[DFT-HSE06] cubic Ti₄Ir₇Ge₆ [Im3̄m], neutral Ge-on-Ir antisite (6-fold site), 34 atoms per supercell: DOS within ~0.4 eV of EF = 0.450 states/eV per atom
[DFT-HSE06] orthorhombic Nb₈Al [Fmmm], neutral Nb-on-Al antisite, 36 atoms per supercell: DOS within ~0.4 eV of EF = 0.915 states/eV per atom
[DFT-r2SCAN] γ-titanium monoaluminide [P4/mmm], Fe on the Al site, dopant: Fe, 25% (remark: doubtful: the cells may be in different spin or electronic states, so their differences needn't come from the stated change): DOS within ~0.4 eV of EF = 0.704 states/eV per atom
[DFT (LDA)] NbW2S3Te3 [Cm], neutral W vacancy (10-fold site), 27-atom cell: DOS within ~0.4 eV of EF = 0.453 states/eV per atom
[HSE03] tetragonal Mg₄GaSn₃ [P4/mmm] (remark: doubtful): DOS within ~0.4 eV of EF = 0.403 states/eV per atom
[DFT-PBEsol] orthorhombic Yb₅Ag₃ [Fmmm], Ca on the Yb site (9-fold site), 1 of 20 replaced (remark: doubtful): DOS within ~0.4 eV of EF = 6.513 states/eV per atom
[DFT-PBEsol] orthorhombic NbCo₂ [Cmcm]: DOS within ~0.4 eV of EF = 1.465 states/eV per atom, electron spin polarization in an energy window around EF = -5.84 %, largest local magnetic moment (spin contribution) = 0.525 μB
[DFT-PBEsol] triclinic Sn₂Si₅C₆Ge [P1]: DOS within ~0.4 eV of EF = 0.097 states/eV per atom
[SOGGA] La5Si2Sb [Fmmm], Ge substituting for Si, 1 in 8: DOS within ~0.4 eV of EF = 1.173 states/eV per atom
[DFT-PBEsol] monoclinic Ti₂V₃C₄ [C2/m]: DOS within ~0.4 eV of EF = 0.422 states/eV per atom
[DFT-HSE06] Co3Sn7 [Im-3m], Cd substituting for Sn (7-fold site), 1 in 28: DOS within ~0.4 eV of EF = 0.291 states/eV per atom
[DFT-r2SCAN] MoVS3Te [P-6m2], neutral S vacancy (site 3 of 3), 36-atom cell: DOS within ~0.4 eV of EF = 0.315 states/eV per atom, electron spin polarization in an energy window around EF = -9.75 %, net magnetic moment of the simulation cell (spin only) = 7.649 μB, largest local magnetic moment (spin contribution) = 1.514 μB
[rSCAN] IrO2 [P42/mnm], Y substituting for Ir, 1 in 8: DOS within ~0.4 eV of EF = 0.515 states/eV per atom
[rev-vdW-DF2] tetragonal Pd₅InSe [P4/mmm]: DOS within ~0.4 eV of EF = 0.430 states/eV per atom
[optB88-vdW] rhombohedral diindium sulfide [R3̄m]: DOS within ~0.4 eV of EF = 0.338 states/eV per atom
[DFT-HSE06] cubic trivanadium silicide, Cr on the vanadium site, dopant: Cr, 8.33% (remark: doubtful: the cells may differ in a second way, such as a distortion that only some of them made, so their differences needn't come from the stated change): DOS within ~0.4 eV of EF = 0.850 states/eV per atom